DFT results

trigonal Li14N6O3P2 [P-3, trigonal] was studied in r2SCAN, where its max. phonon frequency equals 1063 cm⁻¹, its highest long-wavelength LO phonon frequency ωLO equals 1063 cm⁻¹, its first moment of the normalized phonon density of states equals 478 cm⁻¹, its Debye temperature from the mean phonon frequency equals 918 K, its width of the largest phonon bandgap equals 146 cm⁻¹ and its energy of zero-point lattice vibrations equals 89.0 meV per atom.